wurtzite-type AlN with calcium substituted on 16.7% and zirconium on 16.7% of the cation sites, (0001)-oriented film at -1% biaxial strain, single Al32Ca8Zr8N48 special quasirandom structure, lowest unconstrained polarization-switching path found for 48 formula units / HSE06 on r2SCAN+rVV10 geometries / calculated VBM–CBM gap (at the transition state): 3.0 eV
B on Si's site with added H near the interface of pseudomorphic Si0.75Ge0.25 on Si(001), located in Si, interface 1 at a distance of 0.7 Å / HSE06 (remark: one site in one model) / total spin magnetic moment (q = 0): 0.00 μ_B
single H substituting for one O in amorphous Ga–Zn oxide of composition Ga:Zn = 1:5 / DD-PBE0 (remark: a learned potential made the glass; not checked against measurements) / σ(E_a,min) over sites for a single metal-to-metal H hop, q = +1: 0.56 eV
carbon-doped oxide (SiCOH) with one CH3 per Si (amorphous Si22C22O33H66 model), reaction Si-CH3 + H2S → Si-SH + CH4 of one molecule with one Si-CH3 bond, molecule in place ahead of cleavage of one typical 1.85 Å bond, between the attacked Si center with 3 O and 1 C ligands and a leaving C connected to 3 H and 1 Si at 110, 111 and 112 degrees to that bond / r2SCAN+rVV10 (remark: the glass is a bond-switching model) / Bader charge on the attacked Si atom: 3.15 e / Bader charge q(C) of the leaving atom: -0.76 e / Bader effective charge of the S atom originating from the molecule: 0.03 e / q_Bader(transferred H): -0.01 e
amorphous ternary oxide containing indium and zinc in a mole ratio of 1 to 2, Zn atom (bonded to 3 O; to 4 O without the defect; 1.91 Å from the defect) at an O vacancy (charge 0; the missing O was bonded to 2 In and 2 Zn; nearest metals In at 1.5 Å, Zn at 1.9 Å, Zn at 2.4 Å, In at 2.5 Å and Zn at 2.9 Å) / r2SCAN (remark: not checked against measurements; a learned potential made the glass; includes a lasting rearrangement of the glass; with the core hole its sign may differ) / initial-state Zn 1s core-level shift (CLS) from the mean Zn binding energy in the defect-free film: 0.79 eV / initial-state zinc 1s core-electron binding energy minus that of the same atom without the defect: 0.78 eV
monoclinic HfO2 (P21/c), F on O's site next to Nb on Hf's site, charge 0, spin 1, on the O site with 3 Hf at a mean 2.08 Å, about C1 symmetry, nucleus: F with 2 Hf at 2.12 to 2.23 Å and 1 Nb at 2.22 Å, part of the defect, 2.22 Å from the atom with the most spin / PBEsol on HSE06 geometries / spin density integrated over the atom's Voronoi cell: 0.061 electrons
Cl2 on a free-standing WSe2 monolayer, coverage 0.66 × 10¹⁴ cm⁻², molecular state / r2SCAN+rVV10 / total Bader charge summed over the adsorbate atoms, net of nuclear charge: -0.14 e / E_vac(after adsorption) − E_vac(before adsorption): 0.35 eV
single Al adatom on monolayer WS2 under 1.5% of biaxial tension / r2SCAN+rVV10 (remark: may depend on the cell and k-mesh) / closest S separation at the diffusion saddle point (lowest-barrier hop): 2.60 angstrom / height h at the TS of the most favorable hop, above the top atom of the clean surface: 1.93 angstrom / Bader charge at the transition state for the most favourable hop: 0.89 e / adatom local spin magnetic moment, magnitude, by Hirshfeld analysis at the saddle of the minimum-barrier hop: 0.08 μ_B
tetragonal strontium titanium trioxide, point defect Os(Ti), net spin moment: 1 μB for charge -1, 0 μB for charge -2 / HISS (remark: depends on the cell's size; may include a distortion of the host itself) / mass-weighted displacement ΔQ between charge states -1 and -2: 1.62 amu^½ Å / largest atomic displacement between the -1 and -2 charge states: 0.07 angstrom
(2×1)-reconstructed Si(100) surface with each dimer atom capped by a single I, etch step (*Si)2(*SiI)SiI + H2O(g) → (*Si)2(*SiI)Si(OH) + HI(g) (H2O replacing I), 1.18 nm² surface cell / transition-state theory on HSE06-D3(BJ)//r2SCAN+rVV10 with a CCSD(T) cluster correction (remark: r2SCAN+rVV10 missed its lab check on barriers; a higher saddle may lie on the way; includes the strain of a crowded layer) / log base 10 of the number of barrier crossings per second per open site from the gas at 25 °C and 1 Torr: -15.9 / log base 10 of the number of barrier crossings per second per open site from the gas at 250 °C and 1 Torr: -8.5 / log base 10 of the number of barrier crossings per second per open site from the gas at 600 °C and 1 Torr: -4.5 / log10 of the rate constant in s⁻¹ for passage from the adsorbed state through the TS at 25 °C: -10.2 / log10 of the rate constant in s⁻¹ for passage from the adsorbed state through the TS at 250 °C: -2.0
decomposition of surface-bound HCOOH to surface-bound HCOO and H on Ru(0001) with 2.9 coadsorbed CH2CHCH2 per nm², surface cell area 1.02 nm² / r2SCAN+rVV10//rev-vdW-DF2 (remark: not checked against measurements) / Δ_rE for separately adsorbed species: -1.46 eV
HfSiO4 (I41/amd), Si on Hf's site next to Si on Hf's site, charge -2, atom: O with 2 Si at 1.59 to 1.62 Å, 1.6 Å from the defect / HSE06 ΔSCF on r2SCAN geometries (remark: such values missed their lab check) / O 1s core-level shift relative to the perfect crystal: -0.44 eV
a 4-atom Pd cluster on Rh(111), unreacted with the surface / PBEsol (remark: the same calculation in r2SCAN+rVV10 missed its lab check; a larger cell may hold a lower, longer shape) / energy difference between heaped or upright and flat-lying structures (former minus latter): 1.33 eV
niobium trialuminide (#139), point defect Be(Nb) / PBEsol on r2SCAN geometries (remark: not checked against measurements) / solution energy of Be relative to bulk Be and bulk Nb: 3.57 eV
beta-trisilicon tetranitride (#176), point defect Rh(i), charge -2, spin 1/2, about C3h symmetry, nucleus: Si with 4 N at 1.72 to 1.74 Å, 6.05 Å from the atom with the most spin, mean of 6 alike / HSE06 (remark: this charge is never the stable one) / spin density integrated over the atom's Voronoi cell: 0.001 electrons
amorphous ternary oxide containing indium and gallium in a mole ratio of 1 to 5, In atom (bonded to 5 O at 2.08 to 2.26 Å), defect-free quenched configuration #3 / r2SCAN with semicore states (remark: such values missed their lab check, which had only other elements; a learned potential made the glass) / ¹¹⁵In quadrupolar coupling constant C_Q: -276 MHz
cubic yttrium sesquioxide (#206), point defect Co(Y), at the Y site with 6 O neighbors (average distance 2.28 Å), spin moment 4 μB in the 0 charge state and 3 μB in the -1 charge state / HSE06 / acceptor ionization energy (−/0): 2.07 eV / transition level ε(−/0) measured down from the CBM: 3.59 eV
amorphous InGaZnO_x (In/Ga/Zn molar ratio 1/4/1), Zn atom (neighbours O at 1.93, 1.98 and 2.00 Å; H at 1.70 Å; nearest metal Ga at 2.98 Å; 1.7 Å from the defect) at an O vacancy holding one H (charge -1; as H on metal; the missing O was bonded to 2 Ga and 1 Zn; nearest metals Ga at 1.3 Å, Ga at 1.7 Å, Zn at 2.1 Å, Ga at 3.0 Å and Ga at 3.5 Å) / LAK ΔSCF on r2SCAN geometries (remark: not checked against measurements; a learned potential made the glass; metals trap two of the electrons, and in HSE06 such forms are almost never as stable as charge +1; without the cell's charged background, about 0.2 eV higher per unit of positive charge) / ΔE_B(Zn 2p) with respect to the pristine-film Zn average: 0.20 eV
NH3-assisted hydrolysis of the Si–N bond in the silicon nitride cluster model Si(NHSiH3)(NH2)2-NHSiH3 in aqueous solution, associative pathway, 3 additional explicit waters, etchant concentration 1 mol/L / LC-ωPBE-D3(BJ)/SMD//B3LYP-D4 (remark: this method missed its lab check; the change with temperature is unreliable; ωB97M-V's Si-N barriers are far below those from measured etch rates) / log10(k_Eyring/s⁻¹) per bond at 80 °C with 1 mol/L etchant: 1.6
ZB gallium monoarsenide, point defect Au(i), q = +1, no scattering by free electrons or holes / HSE06 (partly with r2SCAN force constants) + T-matrix and Boltzmann transport (remark: the same calculation in r2SCAN missed its lab check on dopants that give free carriers; the defect's scattering is probably a little low; rough, as an atom is too loosely held to be harmonic) / 300 K lattice thermal conductivity at a defect density of 1E17 cm-3: 45.9 W/m·K / k_L (300 K, defect conc. 1e18 cm⁻³): 43.8 W/m·K / lattice thermal conductivity at room temperature for a defect concentration of 1 × 10¹⁹ cm⁻³: 34.8 W/m·K / lattice contribution to the thermal conductivity at room temperature with 1 × 10²⁰ defects per cm³: 17.5 W/m·K / κ_L at room temperature with 1 × 10²¹ defects/cm³: 5.87 W/m·K
H2* → 2 H* on acac-precovered Mo(110) (1.7 acac/nm²), 1.75 nm² cell, acac: acetylacetonate / rev-vdW-DF2 (remark: this method missed its lab check on clean surfaces' barriers; the search may have missed a lower arrangement of the layer) / activation barrier relative to the adsorbed reactant: 0.12 eV / activation energy of the reverse reaction from the separately adsorbed products: 1.25 eV / energy of the activated complex relative to the reactant in the gas phase: -0.30 eV
OsAl (Pm-3m), free-standing 1.12 nm thick (111) film, 13 atomic layers, both faces Al-terminated, 300 K, current along [1-21] / PBEsol on rescaled r2SCAN geometries (remark: not checked against measurements) / G_ball/W (ΔE_F = -0.2 eV): 12.0 G₀/nm / G_ball/W (ΔE_F = -0.1 eV): 12.3 G₀/nm / G_ball/W (ΔE_F = +0.1 eV): 10.1 G₀/nm / G_ball/W (ΔE_F = +0.2 eV): 10.0 G₀/nm
process HCl + Hf(OH)3(NHHfF3) → HfF3Cl + Hf(OH)3(NH2) in the aqueous phase, undissociated solutes at 1 mol L⁻¹ in pure water, no explicit solvent molecules / ωB97M-V/C-PCM//B3LYP-D4 (remark: checked against only a few measurements) / ΔG of reaction (25 °C): -71.3 kJ mol⁻¹
a-SiO2 surface at a coverage of 4.1 OH/nm², band of the Si-O stretch of OH bonded to Si (mixed with the motion of the slab's own bonds; 4 modes per cell) at the reacting site after the step O-H* + SiMe3(NEt2) → O-SiMe2(NEt2)* + CH4, cell area 1.5 nm² / PBEsol (remark: such values missed their lab check in r2SCAN+rVV10; one small patch, and a learned potential made the glass; the product may have lower forms) / intensity-weighted mean harmonic frequency: 981 cm⁻¹